compound & symmetry & system & method & remark & result \\
\hline
Sc2CrN3 & I4/mmm & on the lattice of Sc2TiN3 & HSE & - & magnetization M 0.50 Bohr magnetons per atom \\
sodium magnesium indium selenide NaMg$_2$InSe$_4$ & No. 121 & - & r²SCAN+D3(BJ) & doubtful: it includes the strain energy of another functional's geometry & formation enthalpy -1.21 eV atom⁻¹ \\
AlBrI$_2$ & No. 8 & - & RS-DDH & - & calculated energy band gap 4.44 eV \\
PdGaAl intermetallic & No. 216 & - & r²SCAN & - & ρ 6.564 g/cm3; mean nearest-neighbour distance 2.555 Å; unit-cell parameter a 5.902 Å; ⟨d⟩ from the Pd site to its 8 NNs 2.555 Å \\